First-principles data

Within MS-B86bl, an As atom occupying an Al lattice site in Fe2Al3Si [No. 227] (substituted fraction x = 1/12) is found to have a density of states within about 0.4 eV of the Fermi level of 0.509 states/eV per atom.

A Sn atom occupying a Sb lattice site in La5Ni2Sb [No. 69] (substituted fraction x = 1/4) was studied in GGA-PBEsol, where its density of states within about 0.4 eV of the Fermi level equals 1.260 states/eV per atom.

Within GGA-PBEsol, a Cd atom occupying a Zn lattice site in La6CoZn2 [No. 189] (substituted fraction x = 1/6) is found to have a density of states within about 0.4 eV of the Fermi level of 1.177 states/eV per atom.

A Ge atom occupying an As lattice site in Cu3AsSSe3 [No. 8] (substituted fraction x = 1/4) was studied in DFT-LDA, where its density of states within about 0.4 eV of the Fermi level equals 0.389 states/eV per atom.

Within r²SCAN+D3(BJ), In substituting for Cd (4-fold site) in NaCd4As3 [R-3m] (1 in 16) is found to have a density of states within about 0.4 eV of the Fermi level of 0.104 states/eV per atom.

Within optB88-vdW, NbW3S6Se2 [No. 156] is found to have a density of states within about 0.4 eV of the Fermi level of 0.208 states/eV per atom.

A Sn atom occupying a Zn lattice site (6-fold site) in Zr3Zn3N [No. 227] (substituted fraction x = 1/12) was studied in r²SCAN+SOC, where its density of states within about 0.4 eV of the Fermi level equals 0.580 states/eV per atom.

CaRh3Sn2 [No. 183] was studied in v2-sregTM, where its density of states within about 0.4 eV of the Fermi level equals 0.493 states/eV per atom.